Compound  Space group  Method  Remark  Result
tetragonal In1 Ni6 Te2  I-4m2, no. 119  r²SCAN+rVV10  with most of the surface rearranged  mean surface energy of the equilibrium morphology 0.50 J/m^2; area fraction of the dominant facet family in the Wulff shape 66 %; flatness of the equilibrium crystal habit 4.569; elongation of the equilibrium crystal shape 1; sphericity (Wulff construction) 0.66; formation energy of a 5 nm nanoparticle 0.037 eV atom⁻¹
rhombohedral As2 La2 Y1  R-3m, no. 166  r²SCAN  -  mean surface energy of the equilibrium morphology 0.67 J/m^2; area fraction of the dominant facet family in the Wulff shape 45 %; flatness of the equilibrium crystal habit 1.38; elongation of the equilibrium crystal shape 1; formation energy of a 5 nm nanoparticle -1.222 eV atom⁻¹
trigonal C2 Hf1 Ta3  P3m1, no. 156  r²SCAN  -  mean surface energy of the equilibrium morphology 2.50 J/m^2; flatness of the equilibrium crystal habit 1.09; elongation of the equilibrium crystal shape 1; sphericity (Wulff construction) 0.88; formation energy of a 5 nm nanoparticle -0.379 eV atom⁻¹
Ta2V2C3  R-3m  r²SCAN  -  mean surface energy of the equilibrium morphology 2.03 J/m^2; area fraction of the dominant facet family in the Wulff shape 84 %; flatness of the equilibrium crystal habit 1.07; elongation of the equilibrium crystal shape 1; sphericity (Wulff construction) 0.84; formation energy of a 5 nm nanoparticle -0.422 eV atom⁻¹